DFT results

We ran r²SCAN+U+rVV10 and HSE06 on C2H14Mn2N2O10P2 (P1, no. 1) (remark: signs depend on the cell's orientation) and found that its piezoelectric stress coefficient (e31) is -0.02 C/m², its piezoelectric stress coefficient (e32) is 0.08 C/m², its piezoelectric stress coefficient (e33) is 0.10 C/m², its piezoelectric stress coefficient (e34) is -0.01 C/m², its piezoelectric stress coefficient (e35) is -0.11 C/m² and its piezoelectric stress coefficient (e36) is -0.02 C/m².
When Ag2 Se1 Te3 Y2 (Cm, no. 8) is calculated with r²SCAN+rVV10 and r²SCAN (remark: signs depend on the cell's orientation), the piezoelectric stress coefficient (e11) is 0.18 C/m², the piezoelectric stress coefficient (e12) is -0.08 C/m², the piezoelectric stress coefficient (e13) is -0.04 C/m², the piezoelectric stress coefficient (e15) is -0.02 C/m², the piezoelectric stress coefficient (e24) is -0.10 C/m² and the piezoelectric stress coefficient (e26) is -0.07 C/m².
We ran HSE06 + SOC on holes in Ca2V2O7 (P-1) (remark: The holes are so heavy that they may hop rather than move in bands, which the calculation assumes) and found that its Seebeck coefficient at 600 K (doping 1e+18 per cm³) is 781 μV/K, its Seebeck coefficient at 600 K (doping 1e+19 per cm³) is 583 μV/K, its Seebeck coefficient at 600 K (doping 1e+20 per cm³) is 385 μV/K and its Seebeck coefficient at 600 K (doping 1e+21 per cm³) is 192 μV/K.
When conduction-band electrons in Mg2 P2 Sr1 (P-3m1, no. 164) is calculated with r²SCAN + SOC, the Seebeck coefficient at 900 K (doping 1e+18 per cm³) is -670 μV/K, the Seebeck coefficient at 900 K (doping 1e+19 per cm³) is -472 μV/K, the Seebeck coefficient at 900 K (doping 1e+20 per cm³) is -277 μV/K and the Seebeck coefficient at 900 K (doping 1e+21 per cm³) is -103 μV/K.
We ran r2SCAN on hexagonal Y(OH)3 and found that its electron Frohlich coupling is 2.86, its electron polaron binding is 193 meV, its electron polaron mass is 1.1 m_e, its hole Frohlich coupling is 4.17, its hole polaron binding is 284 meV and its mean longitudinal polar phonon is 65 meV.
When ordered Sn0.125Ge0.875 (P-43m, no. 215) is calculated with r2SCAN, the vibrational free energy (50 K) is 33 meV/atom, the vibrational free energy (100 K) is 29 meV/atom, the vibrational free energy (200 K) is 10 meV/atom, the vibrational free energy (298 K) is -19 meV/atom, the vibrational free energy (600 K) is -152 meV/atom and the vibrational free energy (1000 K) is -386 meV/atom.
When Hf1 Sn1 Te4 (Cmc21, no. 36) is calculated with r²SCAN and r²SCAN+rVV10, the electronic permittivity is 12.7, the ionic permittivity is 3.72, the refractive index is 3.56, the birefringence is 0.849, the reflectance below the gap is 0.315 and the electronic polarisability is 36.1 Å³ per formula unit.
When P2 Se6 Te1 (R3, no. 146) is calculated with r²SCAN+rVV10 and r²SCAN (remark: signs depend on the cell's orientation), the piezoelectric strain coefficient (d11) is -3.8 pC/N, the piezoelectric strain coefficient (d14) is 52.0 pC/N, the piezoelectric strain coefficient (d15) is -19.5 pC/N, the piezoelectric strain coefficient (d22) is 22.8 pC/N, the piezoelectric strain coefficient (d31) is 0.5 pC/N and the piezoelectric strain coefficient (d33) is -4.7 pC/N.
We ran r2SCAN on Ge1 H2 K3 N1 O3 (P-1, no. 2) (evaluated at temperature T = 300 K) and found that its median free path (heat carriers) is 11 nm, its median speed (heat carriers) is 2.2 km/s and its median lifetime (heat carriers) is 4.0 ps.
We ran r2SCAN on ilmenite-type NaBiO3 and found that its vibrational free energy (50 K) is 57 meV/atom, its vibrational free energy (100 K) is 55 meV/atom, its vibrational free energy (200 K) is 43 meV/atom, its vibrational free energy (298 K) is 24 meV/atom, its vibrational free energy (600 K) is -74 meV/atom and its vibrational free energy (1000 K) is -260 meV/atom.
We ran HSE06 on SrThBr6 (Pmma) and found that its electronic permittivity is 4.02, its refractive index is 2.01, its birefringence is 0.124, its reflectance below the gap is 0.112 and its electronic polarisability is 28.5 Å³ per formula unit.
We ran HSE06 + SOC on conduction-band electrons in O4 P1 Sb1 (P21/m, no. 11) and found that its Seebeck coefficient at 600 K (doping 1e+18 per cm³) is -766 μV/K, its Seebeck coefficient at 600 K (doping 1e+19 per cm³) is -568 μV/K, its Seebeck coefficient at 600 K (doping 1e+20 per cm³) is -371 μV/K and its Seebeck coefficient at 600 K (doping 1e+21 per cm³) is -183 μV/K.
We ran r2SCAN on In1 N4 Ta1 Zn2 (Pmn21, no. 31) and found that its mean phonon frequency (Zn) is 173 cm-1, its mean phonon frequency (In) is 157 cm-1, its mean phonon frequency (Ta) is 183 cm-1 and its mean phonon frequency (N) is 537 cm-1.
We ran HSE06 + SOC on conduction-band electrons in Nb2 Ru3 Si2 (R3m, no. 160) and found that its Seebeck coefficient at 600 K (doping 1e+18 per cm³) is -516 μV/K, its Seebeck coefficient at 600 K (doping 1e+19 per cm³) is -331 μV/K, its Seebeck coefficient at 600 K (doping 1e+20 per cm³) is -150 μV/K and its Seebeck coefficient at 600 K (doping 1e+21 per cm³) is -42 μV/K.
We ran r²SCAN+rVV10 on ordered BaTe0.25Se0.75 (Pmmm, no. 47) and found that its highest phonon frequency is 169 cm-1, its highest longitudinal phonon frequency at gamma is 169 cm-1, its mean phonon frequency is 93 cm-1, its Debye temperature of the mean phonon frequency is 178 K, its widest phonon gap is 0 cm-1 and its zero point energy is 17.3 meV/atom.
We ran r²SCAN+U on Mg1 Mo2 O4 (Fd-3m, no. 227) and found that its mean phonon frequency (Mg) is 335 cm-1, its mean phonon frequency (Mo) is 219 cm-1 and its mean phonon frequency (O) is 455 cm-1.
We ran r²SCAN+rVV10 on Cr1 Mo1 Se4 (P-6m2, no. 187) (evaluated at temperature T = 600 K) (remark: metallic, and in good metals electrons carry most of the heat; the lattice part leaves out scattering by electrons, so may be too high) and found that its lattice thermal conductivity within one 100 nm grain (a) is 12 W/(m K), its lattice thermal conductivity within one 100 nm grain (b) is 12 W/(m K) and its lattice thermal conductivity within one 100 nm grain (c) is 0.30 W/(m K).
When Ag2 In2 S3 Te1 (C2, no. 5) is calculated with r²SCAN+rVV10, the rms displacement along one axis at 0 K (Ag) is 0.057 Å, the rms displacement along one axis at 0 K (In) is 0.044 Å, the rms displacement along one axis at 0 K (Te) is 0.043 Å and the rms displacement along one axis at 0 K (S) is 0.055 Å.
We ran r2SCAN on MgSiP2 (Pna21) (at 600 K) and found that its lattice thermal conductivity is 9.8 W/(m K), its isotopically pure lattice thermal conductivity is 9.9 W/(m K), its lattice thermal conductivity in 100 nm grains is 5.4 W/(m K), its lattice thermal diffusivity is 5.2 mm²/s, its isochoric heat capacity is 1.88 MJ/(m³ K) and its heat capacity weighted anharmonic linewidth percent of frequency is 1.5.
We ran r2SCAN on epsilon-VO(PO4) (Cc, no. 9) (remark: signs depend on the cell's orientation) and found that its piezoelectric strain coefficient (d31) is 1.4 pC/N, its piezoelectric strain coefficient (d32) is -1.2 pC/N, its piezoelectric strain coefficient (d33) is 14.3 pC/N and its piezoelectric strain coefficient (d35) is 16.4 pC/N.
We ran r2SCAN on Be1 Cu1 Ga1 Se3 (Cm, no. 8) and found that its band edge's slope at 300 K (valence edge at a fixed lattice) is 0.05 meV/K, its band edge's zero point shift (valence edge at a fixed lattice) is 25 meV and its band edge's shift at 300 K (valence edge at a fixed lattice) is 32 meV.
We ran HSE06 + SOC on conduction-band electrons in Ga5 La3 O14 Pd1 (P321, no. 150) (remark: The electrons are so heavy that they may hop rather than move in bands, which the calculation assumes) and found that its Seebeck coefficient at 900 K (doping 1e+18 per cm³) is -808 μV/K, its Seebeck coefficient at 900 K (doping 1e+19 per cm³) is -609 μV/K, its Seebeck coefficient at 900 K (doping 1e+20 per cm³) is -411 μV/K and its Seebeck coefficient at 900 K (doping 1e+21 per cm³) is -209 μV/K.
We ran r2SCAN on RbCa(CO3)F (P-62m) and found that its largest shear thickness coupling k2 is 0.2 %, its largest clamped film e31f is 0.09 C/m² and its largest harvesting figure is 0.12 GPa.
When N6 Sc1 Y5 (C2/m, no. 12) (evaluated at temperature T = 600 K) is calculated with r2SCAN, the frequency below which heat is carried in 100 nm grains (50%) is 108 cm-1 and the frequency below which heat is carried in 100 nm grains (90%) is 362 cm-1.